First-principles data

Q: What does r2SCANh give for scandium silver selenide (ScAgSe2) [P-3m1]?
A: The calculated bandgap energy is 1.55 eV.

Task: estimate the DFT-r2SCAN result for an indium dopant on a tin site (In_Sn) in cesium strontium tin sulfide (Cs2SrSn2S4) [C2/m] (1 in every 6 substituted).
Answer: cell parameter a 17.95 Å, unit cell dimension b 4.099 Å, c lattice constant 8.843 Å, average nearest-neighbor distance at the 3-coordinate dopant site 2.619 Å and relative change in volume per atom -1.417 %